First-principles data

crystal	system	functional	remark	result
Si-I	(Se_Si–Pt_Si) defect complex, M_tot = 1 μ_B at q = +1, M_tot = 2 μ_B at q = 0	r²SCAN	the spin is unsure; such values missed their lab check	Franck–Condon relaxation energy in charge state +1 after a vertical transition from charge state 0 0.09 eV; electron–phonon coupling strength (Huang–Rhys factor) in charge state +1, from the geometry of charge state 0 4.2; effective phonon energy ħΩ in charge state +1, along the +1/0 configuration coordinate 21 meV; Franck–Condon relaxation energy in charge state 0 after a vertical transition from charge state +1 0.10 eV; electron–phonon coupling strength (Huang–Rhys factor) in charge state 0, from the geometry of charge state +1 4.9; effective phonon energy ħΩ in charge state 0, along the +1/0 configuration coordinate 20 meV
a-InGaO (In:Ga = 1:5)	Ga atom (bonded to 4 O; 3.10 Å from the defect) at an O vacancy with one H 3.2 Å away (charge -1; as H on metal; the missing O was bonded to 3 Ga; the metals nearest to the vacant site are Ga at 1.6 Å, In at 1.8 Å, Ga at 2.1 Å, Ga at 3.1 Å and Ga at 3.4 Å)	r²SCAN	not checked against measurements; a learned potential made the glass; metals trap two of the electrons, and in HSE06 such forms are almost never as stable as charge +1; without the cell's charged background, about 0.2 eV higher per unit of positive charge; with the core hole its sign may differ	ΔEB(Ga 1s, initial state) with respect to the pristine-film Ga average 0.00 eV; ΔEB(Ga 1s, initial state) with respect to the same site in the defect-free cell -0.58 eV